Formula & Space group & Theory & Result \\
\hline
CoAl2 & Fm-3m & DFT-PBEsol & electronic DOS in a window of about ±0.2 eV centered on the Fermi energy 0.624 states/eV per atom; ⟨v$_F$⟩ 5.679 10⁵ m/s; Voigt–Reuss–Hill shear modulus 52.80 GPa; Young's modulus (Voigt–Reuss–Hill average) 138.9 GPa; elastic modulus C$_{11}$ 203.6 GPa; elastic modulus C$_{12}$ 85.79 GPa \\
NbReMo$_2$Se$_8$ & No. 25 & HSE06+D3(BJ) & electronic DOS in a window of about ±0.4 eV centered on the Fermi energy 0.265 states/eV per atom \\